DFT results

## Ga3Al3P2As4 in P3m1, Pb substituting for Ga (site 3 of 3), 1 in 9
r2SCAN0 results
remark: doubtful: the moment doesn't fit the electron count, so bands are partly filled on this k-mesh
calculated largest energy gap near the Fermi level: 0.879 eV
calculated electronic gap between occupied and empty levels: 0.000 eV
net spin magnetic moment per cell: 0.500 Bohr magnetons
max. atomic spin moment ms: 0.054 Bohr magnetons

## Ta5Zr2C7 in P-1, vanadium-on-Ta substitution (site 1 of 3), sublattice concentration 1/10
DFT (PBEsol) results
density of states within about 0.4 eV of the Fermi energy: 0.325 states/eV per atom

## TaMoTe4 in P-6m2, neutral Mo antisite on the Ta site, 24-atom cell, chemical potentials of the pure elements
SCAN results
remark: doubtful: it includes the strain energy of another functional's geometry
defect formation enthalpy ΔHf: 0.02 eV

## CuNi3Pt2 in P2/m
PET-OMat-S (machine-learned potential) results
isotropic shear modulus μ (Hill approximation): 83.80 GPa
E_Hill: 220.5 GPa

## Al2ZnSiO6 in P-3m1, Nb-on-Si substitution, sublattice concentration 1/4
PBE+D3(BJ) results
lattice parameter a: 2.984 Å
lattice constant c: 13.47 Å
average distance from the impurity site to the 6 nearest atoms: 2.089 Å
per-atom volume change ΔV/V0: 1.751 %

## ferrous chloride (FeCl2) in R-3m, ultrathin sheet, 3-layer slab
rev-vdW-DF2 results
workfunction: 5.69 eV

## CoNiP2 in Pmma
DFT (LDA) results
formation energy: -0.54 eV per atom

## Ga2Nb3 in P4/mbm, Si-on-Ga substitution, 25% Si substitution
DFT (r2SCAN) results
density of states within about 0.4 eV of the Fermi energy: 0.360 states/eV per atom

## HfTiNbN3 in C2
SCAN results
density of states within about 0.4 eV of the Fermi energy: 0.358 states/eV per atom

## zinc selenide (ZnSe)
DFT (PBE) results
largest normal-mode wavenumber at the simulation cell's Brillouin-zone center: 198.9 1/cm

## Ge3Si3N8 in R3, neutral Ge vacancy, 28-atom cell, from the pure elements
DFT (PBE) results
defect formation enthalpy ΔHf: 7.85 eV

## NaLiCu2Hf4Se10 in Amm2
MACE-MPA-0+D3(BJ) (machine-learned potential) results
remark: doubtful: the cell and its end members may not have kept one structure
energy relative to the composition-weighted average of NaCuHf2Se5 and LiCuHf2Se5 in their Cmcm forms: 2.261 meV atom⁻¹